| Formula | System | Method | Remark | Result |
|---|---|---|---|---|
| a-InGaZnO (In:Ga:Zn = 4:1:1) | O atom (bonded to 2 In and 1 Ga; to 1 In and 2 Ga without the defect; 3.31 Å from the defect) at interstitial H (charge -1; as a hydroxyl; nearest metals Ga at 2.5 Å, Ga at 2.5 Å, In at 2.6 Å, In at 2.7 Å and In at 2.8 Å) | LAK on r2SCAN geometries | such values missed their lab check; a learned potential made the glass; the structure isn't a minimum in HSE06; metals trap two of the electrons, and in HSE06 such forms are almost never as stable as charge +1 | quadrupole coupling C_Q of ¹⁷O 3.71 MHz |
| amorphous In-Ga-Zn oxide (In:Ga:Zn = 1:4:1) | O atom (bonded to 2 In and 1 Ga; to 3 In and 1 Ga without the defect; 2.58 Å from the defect) at interstitial H (charge -1; as a hydroxyl; nearest metals Ga at 2.5 Å, Zn at 2.7 Å, In at 2.7 Å, Ga at 3.0 Å and In at 3.0 Å) | HSE06 on r2SCAN geometries | such values missed their lab check; a learned potential made the glass; it may ionize in a larger cell; metals trap two of the electrons, and in HSE06 such forms are almost never as stable as charge +1; includes a lasting rearrangement of the glass | quadrupole coupling C_Q of ¹⁷O 4.17 MHz |
| a-InGaZnO (In:Ga:Zn = 3:1:1) | O atom (of a hydroxyl; neighbours In at 2.17 Å (which has 6 O), In at 2.18 Å (6 O); H at 0.979 Å; 0.98 Å from the defect) at interstitial H (charge -1; as a hydroxyl; nearest metals Ga at 2.6 Å, Ga at 2.7 Å, In at 2.7 Å, In at 2.8 Å and In at 3.2 Å) | DFT-r2SCAN | such values missed their lab check; a learned potential made the glass; metals trap two of the electrons, and in HSE06 such forms are almost never as stable as charge +1 | quadrupole coupling C_Q of ¹⁷O -5.38 MHz; field-gradient asymmetry η 0.29 |
| a-In-Zn-O (cation ratio In:Zn = 2:1) | O atom (bonded to 2 In and 2 Zn; 3.91 Å from the defect) at an O vacancy holding two H (charge +2; as one H on metal and a hydroxyl; the missing O was bonded to 4 In; nearest metals In at 2.1 Å, In at 2.3 Å, In at 2.3 Å, In at 2.7 Å and Zn at 3.7 Å) | DFT-r2SCAN | such values missed their lab check; a learned potential made the glass | quadrupole coupling C_Q of ¹⁷O 2.36 MHz; field-gradient asymmetry η 0.29 |
| a-Ga-Zn-O (cation ratio Ga:Zn = 5:1) | O atom (bonded to 2 Ga and 1 Zn; 3.21 Å from the defect) at an O vacancy holding two H (charge 0; as two H on metals; the missing O was bonded to 3 Ga; nearest metals Ga at 1.9 Å, Ga at 2.1 Å, Ga at 2.6 Å, Ga at 3.0 Å and Ga at 3.4 Å) | HSE06 on r2SCAN geometries | such values missed their lab check; a learned potential made the glass | quadrupole coupling C_Q of ¹⁷O 5.48 MHz |
| a-InGaZnO (In:Ga:Zn = 1:3:6) | O atom (bonded to 2 In and 2 Zn; 3.06 Å from the defect) at interstitial H (charge -1; as a hydroxyl; nearest metals Ga at 2.5 Å, Zn at 2.5 Å, In at 3.0 Å, In at 3.0 Å and Ga at 3.0 Å) | LAK on r2SCAN geometries | such values missed their lab check; a learned potential made the glass; it may ionize in a larger cell; metals trap two of the electrons, and in HSE06 such forms are almost never as stable as charge +1 | quadrupole coupling C_Q of ¹⁷O -2.86 MHz |
| amorphous In-Ga-Zn oxide (In:Ga:Zn = 5:1:3) | O atom (bonded to 2 In and 2 Zn; 3.46 Å from the defect) at an O vacancy (charge +2; the missing O was bonded to 2 In and 1 Ga; nearest metals In at 1.4 Å, In at 2.5 Å, Zn at 2.9 Å, Ga at 3.0 Å and Zn at 3.3 Å) | DFT-r2SCAN | such values missed their lab check; a learned potential made the glass; includes a lasting rearrangement of the glass | quadrupole coupling C_Q of ¹⁷O -2.69 MHz; field-gradient asymmetry η 0.16 |
| a-Ga-Zn-O (cation ratio Ga:Zn = 1:1) | O atom (bonded to 2 Ga and 1 Zn; 3.24 Å from the defect) at interstitial H (charge -1; as H on metal; nearest metals Zn at 1.7 Å, Zn at 1.7 Å, Ga at 2.6 Å, Ga at 3.0 Å and Zn at 3.4 Å) | DFT-r2SCAN | such values missed their lab check; a learned potential made the glass; the structure isn't a minimum in HSE06; usually not the lowest form at this charge | quadrupole coupling C_Q of ¹⁷O 4.34 MHz; field-gradient asymmetry η 0.29 |
| a-InGaZnO (In:Ga:Zn = 1:2:1) | O atom (bonded to 1 In, 1 Ga and 1 Zn at 1.82 to 2.04 Å), defect-free, quenched sample 6 | r2SCAN with semicore states | such values missed their lab check; a learned potential made the glass | quadrupole coupling C_Q of ¹⁷O 5.60 MHz |
| amorphous InGaZnO₄ | O atom (bonded to 2 In and 2 Zn; 2.61 Å from the defect) at an O vacancy with one H 2.4 Å away (charge -1; as H on metal; the missing O was bonded to 3 In and 1 Ga; the metals nearest to the vacant site are Ga at 1.4 Å, In at 1.9 Å, In at 2.1 Å, In at 2.5 Å and Ga at 3.4 Å) | LAK on r2SCAN geometries | such values missed their lab check; a learned potential made the glass; it may ionize in a larger cell; metals trap two of the electrons, and in HSE06 such forms are almost never as stable as charge +1 | quadrupole coupling C_Q of ¹⁷O 3.77 MHz |
| a-Ga-Zn-O (cation ratio Ga:Zn = 2:1) | O atom (bonded to 2 Ga and 1 Zn at 1.80 to 1.99 Å), defect-free, quenched sample 5 | r2SCAN with semicore states | such values missed their lab check; a learned potential made the glass | quadrupole coupling C_Q of ¹⁷O 5.29 MHz |
| a-In-Ga-O (cation ratio In:Ga = 1:2) | O atom (bonded to 2 In and 1 Ga; 1.64 Å from the defect) at an O vacancy holding two H (charge +2; as one H on metal and a hydroxyl; the missing O was bonded to 1 In and 2 Ga; nearest metals Ga at 1.9 Å, In at 2.2 Å, Ga at 2.5 Å, Ga at 2.8 Å and Ga at 3.6 Å) | HSE06 on r2SCAN geometries | such values missed their lab check; a learned potential made the glass | quadrupole coupling C_Q of ¹⁷O -3.50 MHz |
| a-InGaZnO (In:Ga:Zn = 2:1:2) | O atom (bonded to 2 Ga and 1 Zn; 3.81 Å from the defect) at an O vacancy holding one H (charge +1; as H on metal; the missing O was bonded to 2 In and 1 Zn; nearest metals In at 2.1 Å, Zn at 2.5 Å, Zn at 2.6 Å, In at 2.7 Å and Zn at 3.2 Å) | LAK on r2SCAN geometries | such values missed their lab check; a learned potential made the glass; the sign means little, as η is near 1 | quadrupole coupling C_Q of ¹⁷O 4.62 MHz |
| a-In-Ga-O (cation ratio In:Ga = 1:1) | O atom (neighbours Ga at 1.85 Å (which has 4 O), In at 2.10 Å (5 O), In at 2.18 Å (6 O); 3.98 Å from the defect) at an O vacancy (charge +2; the missing O was bonded to 3 Ga; nearest metals Ga at 2.0 Å, Ga at 2.2 Å, Ga at 2.3 Å, Ga at 3.2 Å and In at 3.5 Å) | HSE06 on r2SCAN geometries | such values missed their lab check; a learned potential made the glass | quadrupole coupling C_Q of ¹⁷O 6.58 MHz; field-gradient asymmetry η 0.35 |
| a-InGaZnO (In:Ga:Zn = 2:3:1) | O atom (bonded to 2 In and 1 Ga; 3.00 Å from the defect) at an O vacancy holding one H (charge +1; as H on metal; the missing O was bonded to 3 In; nearest metals In at 2.0 Å, In at 2.1 Å, In at 2.4 Å, Ga at 3.1 Å and Zn at 3.3 Å) | HSE06 on r2SCAN geometries | such values missed their lab check; a learned potential made the glass | quadrupole coupling C_Q of ¹⁷O 6.62 MHz |
| a-In-Ga-O (cation ratio In:Ga = 1:5) | O atom (bonded to 3 Ga; 2.60 Å from the defect) at an O vacancy holding one H (charge -1; as H on metal; the missing O was bonded to 3 Ga; nearest metals Ga at 1.4 Å, Ga at 1.9 Å, Ga at 2.0 Å, Ga at 3.2 Å and Ga at 3.5 Å) | LAK on r2SCAN geometries | such values missed their lab check; a learned potential made the glass; metals trap two of the electrons, and in HSE06 such forms are almost never as stable as charge +1 | quadrupole coupling C_Q of ¹⁷O 3.89 MHz |
| a-In-Zn-O (cation ratio In:Zn = 1:1) | O atom (bonded to 2 In and 2 Zn; 3.03 Å from the defect) at interstitial H (charge +1; as a hydroxyl; nearest metals Zn at 2.3 Å, Zn at 2.3 Å, Zn at 2.6 Å, In at 2.6 Å and In at 2.8 Å) | DFT-r2SCAN | such values missed their lab check; a learned potential made the glass | quadrupole coupling C_Q of ¹⁷O -2.03 MHz; field-gradient asymmetry η 0.48 |
| a-In-Ga-O (cation ratio In:Ga = 3:1) | O atom (bonded to 4 In; 3.27 Å from the defect) at an O vacancy holding one H (charge -1; as H on metal; the missing O was bonded to 4 In; nearest metals In at 1.7 Å, In at 2.3 Å, In at 2.4 Å, In at 2.7 Å and In at 3.2 Å) | DFT-r2SCAN | such values missed their lab check; a learned potential made the glass; it may ionize in a larger cell; metals trap two of the electrons, and in HSE06 such forms are almost never as stable as charge +1 | quadrupole coupling C_Q of ¹⁷O 2.60 MHz; field-gradient asymmetry η 0.42 |
| a-InGaZnO (In:Ga:Zn = 4:2:3) | O atom (bonded to 1 Ga and 2 Zn; 2.89 Å from the defect) at an O vacancy (charge 0; the missing O was bonded to 2 In and 1 Zn; nearest metals In at 1.8 Å, Zn at 2.0 Å, In at 2.1 Å, In at 3.5 Å and Ga at 3.5 Å) | DFT-r2SCAN | such values missed their lab check; a learned potential made the glass; the sign means little, as η is near 1 | quadrupole coupling C_Q of ¹⁷O 3.89 MHz; field-gradient asymmetry η 0.91 |
| a-InGaZnO (In:Ga:Zn = 1:1:4) | O atom (bonded to 1 In, 1 Ga and 2 Zn; 3.64 Å from the defect) at an O vacancy (charge +2; the missing O was bonded to 1 In, 1 Ga and 2 Zn; nearest metals Zn at 2.1 Å, Zn at 2.3 Å, Ga at 2.3 Å, In at 2.6 Å and Ga at 2.9 Å) | HSE06 on r2SCAN geometries | such values missed their lab check; a learned potential made the glass; the sign means little, as η is near 1 | quadrupole coupling C_Q of ¹⁷O -2.59 MHz |
| a-InGaZnO (In:Ga:Zn = 3:2:1) | O atom (bonded to 1 In and 2 Ga; 3.27 Å from the defect) at interstitial H (charge -1; as a hydroxyl; nearest metals Ga at 2.3 Å, Zn at 2.6 Å, In at 2.7 Å, Ga at 2.7 Å and Ga at 3.0 Å) | LAK on r2SCAN geometries | such values missed their lab check; a learned potential made the glass; it may ionize in a larger cell; metals trap two of the electrons, and in HSE06 such forms are almost never as stable as charge +1 | quadrupole coupling C_Q of ¹⁷O 4.87 MHz |
| a-In-Zn-O (cation ratio In:Zn = 1:2) | O atom (neighbours Zn at 1.93 Å (which has 4 O), In at 2.06 Å (5 O), In at 2.14 Å (6 O); 3.21 Å from the defect) at an O vacancy holding one H (charge +1; as H on metal; the missing O was bonded to 3 Zn; nearest metals Zn at 1.7 Å, Zn at 1.8 Å, Zn at 2.7 Å, Zn at 2.9 Å and Zn at 3.2 Å) | LAK on r2SCAN geometries | such values missed their lab check; a learned potential made the glass | quadrupole coupling C_Q of ¹⁷O 3.14 MHz; field-gradient asymmetry η 0.61 |
| a-In-Ga-O (cation ratio In:Ga = 2:1) | O atom (bonded to 2 In and 2 Ga; 2.61 Å from the defect) at an O vacancy (charge 0; the missing O was bonded to 2 In and 1 Ga; nearest metals In at 1.7 Å, Ga at 1.9 Å, In at 2.4 Å, In at 3.4 Å and In at 3.4 Å) | HSE06 on r2SCAN geometries | such values missed their lab check; a learned potential made the glass; it may ionize in a larger cell | quadrupole coupling C_Q of ¹⁷O 2.07 MHz |
| amorphous In-Ga-Zn oxide (In:Ga:Zn = 2:1:1) | O atom (bonded to 2 In and 1 Ga; 3.00 Å from the defect) at interstitial H (charge -1; as H on metal; nearest metals In at 1.8 Å, In at 2.7 Å, Zn at 2.8 Å, Zn at 2.9 Å and Zn at 3.5 Å) | DFT-r2SCAN | such values missed their lab check; a learned potential made the glass; usually not the lowest form at this charge | quadrupole coupling C_Q of ¹⁷O 4.64 MHz; field-gradient asymmetry η 0.88 |